First-principles data

Calculations on Sn₂Ge₂SSe₃ (space group R3̄m) (+2.4% (0001) biaxial strain) with PET-MAD-S 1.6 (machine-learned potential) yield an E(ε) − E(0) of 6.799 meV per atom and a ⟨σ_∥⟩ (tension positive) of 1.869 GPa.

With PET-MAD-S 1.6 (machine-learned potential), we obtain for InAlBi₂ (space group P4̄m2) (+0.8% (001) biaxial strain) an E(ε) − E(0) of 0.804 meV per atom and a ⟨σ_∥⟩ (tension positive) of 0.457 GPa.

With GGA-PBE, we obtain for In₂Ga₅As₇ (space group P1) (+1.2% (100) biaxial strain) (remark: doubtful: it relaxed to a cell whose proportions differ from the given one's by over 8%) an E(ε) − E(0) of 2.456 meV per atom and a ⟨σ_∥⟩ (tension positive) of 1.325 GPa.

With MACE-MPA-0 (machine-learned potential), we obtain for GeSi₃ (space group R3m) (-2.4% (0001) biaxial strain) an E(ε) − E(0) of 14.65 meV per atom and a ⟨σ_∥⟩ (tension positive) of -4.798 GPa.

With GGA-PBE, we obtain for wurtzite InSb (space group P63mc) (-1% biaxial strain in the (10-10) plane) an E(ε) − E(0) of 1.618 meV per atom and a ⟨σ_∥⟩ (tension positive) of -0.735 GPa.

Calculations on orthorhombic tridymite (silica) (space group C222₁) (under uniaxial strain of -0.75% in the [100] direction) with WC yield an E(ε) − E(0) of 0.146 meV per atom and a stress along the uniaxial loading direction (positive for tension) of -0.454 GPa.

With GGA-PBE, we obtain for CdZn₂HgSe₂Te₂ (space group Cmm2) ([010], [100] shear strain component = +4.5%) an E(ε) − E(0) of 2.062 meV per atom and a shear stress component of 0.498 GPa.

With PET-OMat-S (machine-learned potential), we obtain for CuPt-ordered Ga₂AsSb (+1.6% (112̄0) biaxial strain) an E(ε) − E(0) of 4.743 meV per atom and a ⟨σ_∥⟩ (tension positive) of 1.690 GPa.

With GGA-PBE, we obtain for hexagonal gallium nitride (under uniaxial strain of +2% in the [11̄00] direction) an E(ε) − E(0) of 3.931 meV per atom and a stress along the uniaxial loading direction (positive for tension) of 5.472 GPa.

Calculations on W3MoO12 (space group I4mm) (+1.2% biaxial strain in the (001) plane) with SevenNet-l3i5 (machine-learned potential) yield an E(ε) − E(0) of 5.928 meV per atom and a ⟨σ_∥⟩ (tension positive) of 5.444 GPa.

Calculations on Al4P2AsSb (space group Pmm2) (+2% uniaxial strain along [010]) with LDA yield an E(ε) − E(0) of 2.989 meV per atom and a stress along the uniaxial loading direction (positive for tension) of 2.114 GPa.

Calculations on SnGe₆Pb (space group P3m1) (+1.5% (0001) biaxial strain) with LDA (remark: doubtful) yield an E(ε) − E(0) of 4.306 meV per atom.

Calculations on tungsten trioxide (space group P4̄2₁m) (+2.4% (001) biaxial strain) with GGA-PBE yield an E(ε) − E(0) of 5.323 meV per atom and a ⟨σ_∥⟩ (tension positive) of 2.049 GPa.

Calculations on ε-silver vanadium oxide (under uniaxial strain of -1.5% in the [001] direction) with GGA-PBE yield an E(ε) − E(0) of 0.623 meV per atom and a stress along the uniaxial loading direction (positive for tension) of -0.871 GPa.

Calculations on InGa₃O₆ (space group R3) (+3% (0001) biaxial strain) with GFN1-xTB (tight binding) yield an E(ε) − E(0) of 15.49 meV per atom and a ⟨σ_∥⟩ (tension positive) of 7.161 GPa.

Calculations on Al₃GaP₄ (space group P4̄3m) (-0.8% (111) biaxial strain) with GFN1-xTB (tight binding) yield an E(ε) − E(0) of 1.271 meV per atom and a ⟨σ_∥⟩ (tension positive) of -1.238 GPa.